Computed values

Calculations on SiO2 (P6222) (+2.4% uniaxial strain along [0001]) with Vashishta (force field) yield an energy relative to the unstrained cell of 1.363 meV/atom and a uniaxial stress, positive in tension of 1.285 GPa.

With PBEsol, we obtain for Cs3RbSn4Bi4 (Cm, monoclinic) (-4.5% [001] uniaxial strain, lateral dimensions fixed) an energy relative to the unstrained cell of 9.946 meV/atom and a uniaxial stress, positive in tension of -1.711 GPa.

With PET-OMat-S (machine-learned potential), we obtain for KRuBi2O6 (R3) (-1.2% biaxial strain in the (0001) plane) an energy relative to the unstrained cell of 2.338 meV/atom and a mean in-plane stress, positive in tension of -1.978 GPa.

Calculations on CdZnS2 (P3m1) (-1% biaxial strain in the (0001) plane) with PET-OMAD-S+D3(BJ) (machine-learned potential) yield an energy relative to the unstrained cell of 1.502 meV/atom and a mean in-plane stress, positive in tension of -1.156 GPa.

Calculations on YCoIn5 (P4/mmm) (+2.4% uniaxial strain along [001]) with PET-OMat-S (machine-learned potential) yield an energy relative to the unstrained cell of 3.454 meV/atom and a uniaxial stress, positive in tension of 2.058 GPa.

With PBEsol, we obtain for In7GaP5Sb3 (R3m, rhombohedral) (+1.5% (0001) biaxial strain) an energy relative to the unstrained cell of 4.384 meV/atom and a mean in-plane stress, positive in tension of 1.647 GPa.

With PET-OMat-S (machine-learned potential), we obtain for W2MnPtNi2 (P4mm, tetragonal) (-1.6% (100) biaxial strain) an energy relative to the unstrained cell of 9.806 meV/atom and a mean in-plane stress, positive in tension of -7.440 GPa.

Calculations on graphite (carbon) (P6_3/mmc, hexagonal) ([11-20]–[0001] shear strain: +1.5%) with r²SCAN+rVV10 yield an energy relative to the unstrained cell of 0.032 meV/atom and a shear stress of 0.078 GPa.

Calculations on Cu2CdGeSe2Te2 (Fmm2, orthorhombic) (-2.4% [100] uniaxial strain, lateral dimensions fixed) with PET-OMat-S (machine-learned potential) yield an energy relative to the unstrained cell of 4.199 meV/atom and a uniaxial stress, positive in tension of -2.107 GPa.

With MACE-MPA-0 (machine-learned potential), we obtain for Y2Au3Si (Pmm2) (+1% biaxial strain in the (100) plane) an energy relative to the unstrained cell of 2.653 meV/atom and a mean in-plane stress, positive in tension of 1.979 GPa.

With PBEsol, we obtain for TaNbAu8Ag2 (P4/mmm, tetragonal) (-1.5% [001] uniaxial strain) (remark: doubtful) an energy relative to the unstrained cell of 0.481 meV/atom.

Calculations on YRu3Si2 (P6/mmm, hexagonal) (+2% (10-10) biaxial strain, out-of-plane dimension fixed) with PBEsol yield an energy relative to the unstrained cell of 17.34 meV/atom and a mean in-plane stress, positive in tension of 8.498 GPa.

With r2SCAN, we obtain for TiNbN2 (P4/mmm, tetragonal) (+1.6% (001) biaxial strain, out-of-plane dimension fixed) (remark: doubtful) an energy relative to the unstrained cell of 11.21 meV/atom.

Calculations on SnGeSi4N8 (Pm, monoclinic) (-1% [100] uniaxial strain) with PBEsol yield an energy relative to the unstrained cell of 0.726 meV/atom and a uniaxial stress, positive in tension of -1.851 GPa.

With PET-OMat-S (machine-learned potential), we obtain for TiVO4 (I-4m2) (-1.5% biaxial strain in the (001) plane) an energy relative to the unstrained cell of 4.302 meV/atom and a mean in-plane stress, positive in tension of -3.922 GPa.

With MACE-MPA-0 (machine-learned potential), we obtain for FeCo3Al2 (P4/mmm, tetragonal) (-0.5% [001] uniaxial strain) an energy relative to the unstrained cell of 0.177 meV/atom and a uniaxial stress, positive in tension of -0.978 GPa.